DFT results

r2SCAN + Kubo-Greenwood on PBEsol geometries predicts that randomly distributed substitutional P on Si sites in orthorhombic NiSi [Pnma, orthorhombic] (mean over directions with stationary atoms, defect-to-lattice-site ratio 12.0:100, or 24% of the silicon positions) (remark: not checked against measurements) has a residual resistivity of 26.2 μΩ cm and a residual resistivity per defect concentration of 2.2 μΩ cm per % of sites.
ωB97M-V/SMD//B3LYP-D4 predicts that intermediate 1 in the scission of the Si-O bond of SiO2 (cluster model Si(OSiH3)2Cl-OSiH3) by HF in an aqueous medium (3 further explicit waters, etchant at 1 mol/L, associative path; at this point: adduct) has a Si-O Wiberg bond order (bond to the leaving group) of 0.72, an intrinsic atomic orbital charge on the central Si of 1.81 e, an intrinsic atomic orbital charge on the leaving O of -1.01 e and a Si-F Wiberg bond order (new bond) of 0.45.
HSE06 predicts that hexagonal Bi3CuZr5 [P6_3/mcm, hexagonal] (DFT-r2SCAN optimised crystal structure) has a product ρλ of resistivity and mean free path (constant mean free path, along a) of 40.3 ×10⁻¹⁶ Ω m², a product ρλ of resistivity and mean free path (constant mean free path, along c) of 13.6 ×10⁻¹⁶ Ω m² and a product ρλ of resistivity and mean free path (constant mean free path, from the conductivity's mean over directions) of 24.4 ×10⁻¹⁶ Ω m².
LAK on r2SCAN geometries gives an O atom (bonded to 3 Zn at 1.89 to 1.93 Å) in amorphous indium-zinc oxide (1:3 In:Zn) (pristine structure from quench run 3) (remark: such values missed their lab check; a learned potential made the glass) a quadrupole coupling C_Q of ¹⁷O of 3.48 MHz.
HSE06 on r2SCAN geometries gives an O atom (neighbours Ga at 1.80 Å (which has 4 O), Ga at 1.86 Å (4 O), Zn at 1.96 Å (4 O); 3.42 Å from the defect) at interstitial H (charge -1; as H on metal; nearest metals Zn at 1.7 Å, Zn at 1.8 Å, Ga at 2.2 Å, Zn at 2.9 Å and Zn at 3.1 Å) in non-crystalline In–Ga–Zn oxide with [In]:[Ga]:[Zn] = 1:1:2 (remark: such values missed their lab check; a learned potential made the glass; usually not the lowest form at this charge; includes a lasting rearrangement of the glass) a quadrupole coupling C_Q of ¹⁷O of 4.52 MHz and a field-gradient asymmetry η of 0.88.
r2SCAN-D4//ωB97X-D3(BJ) predicts that the gas-phase dissociation GaMeBr2 → GaBr2 + CH3 (remark: not checked against measurements) has a bond dissociation energy at 0 K of 2.86 eV.
HSE06 predicts that a Zn atom occupying a Sn lattice site in tetragonal rutile SnO2 (most stable geometry for each charge state) (remark: not checked against measurements) has a change in formation energy at a hydrostatic volume change of -1.5% (charge -2, Fermi level at the valence band top) of 55 meV, a change in formation energy at a hydrostatic volume change of +1.5% (charge -2, Fermi level at the valence band top) of -62 meV, a change in formation energy at -2% biaxial strain in the (001) plane (charge -2, Fermi level at the valence band top) of 116 meV, a change in formation energy at +2% biaxial strain in the (001) plane (charge -2, Fermi level at the valence band top) of -145 meV, a change in formation energy at -1% strain under uniaxial stress along [100] (charge -2, Fermi level at the valence band top) of 17 meV and a change in formation energy at +1% strain under uniaxial stress along [100] (charge -2, Fermi level at the valence band top) of -10 meV.
transition-state theory on optB88-vdW//r2SCAN+rVV10 predicts that the reaction Si(nPr)Cl3 → SiC3H7* + Cl* + Cl* + Cl* (in which further bonds part too; Si(nPr)Cl3 = trichloro(propyl)silane) on Mo (110), bare (supercell area 1.12 nm², p_gas = 10 Pa) (remark: r2SCAN+rVV10 missed its lab check on sticking probabilities; an upper limit; no saddle was found; other bonds change too) has a log10 of the net rate per site in s⁻¹, ignoring competing reactions (150 °C) of 4.3, a log10 of the net rate per site in s⁻¹, ignoring competing reactions (250 °C) of 4.2, a log10 of the net rate per site in s⁻¹, ignoring competing reactions (350 °C) of 4.2 and a log10 of the net rate per site in s⁻¹, ignoring competing reactions (450 °C) of 4.2.
r2SCAN predicts that a N vacancy defect in wurtzite AlN (spin magnetic moments of 0 and 1 μB in charge states -1 and -2, respectively) (remark: the spin is unsure; a lower electronic state was found; such values missed their lab check) has a relaxation energy (charge -1, from the geometry of charge -2) of 1.01 eV, a Huang Rhys factor (charge -1, from the geometry of charge -2) of 24, an effective phonon energy (charge -1, along the -1/-2 configuration coordinate) of 37 meV, a relaxation energy (charge -2, from the geometry of charge -1) of 0.98 eV, a Huang Rhys factor (charge -2, from the geometry of charge -1) of 23 and an effective phonon energy (charge -2, along the -1/-2 configuration coordinate) of 36 meV.
CCSD(T)//ωB97X-D3(BJ) predicts that the reaction GeF2Cl(g) → GeF2(g) + Cl(g) (remark: not checked against measurements) has a bond dissociation energy at 0 K of 1.57 eV.
DLPNO-CCSD(T)/CBS//B3LYP-D4 plus ωB97M-V/SMD solvation gives the splitting of the silicon model compound SiH2(SiH3)-SiH3 at the Si-Si bond by HF in water (no further explicit waters, etchant at 1 mol/L, direct path with no adduct) (remark: this method missed its lab check; the change with temperature is unreliable) a log10 of the Eyring rate per bond in s⁻¹ (80 °C, 1 mol/L of etchant) of -17.9.
r2SCAN+rVV10 gives lone Mn atom on a substrate-free pristine 1H-MoSe2 single layer (transition state for permeation through the layer) a distance from the sheet's mid-plane of 1.70 Å, a Bader charge of Mn of 0.58 e, a Hirshfeld moment of Mn of 3.08 μB, a net spin moment of 3 μB, a shortest Mn-Se distance of 2.25 Å and a shortest Mn-Mo distance of 2.41 Å.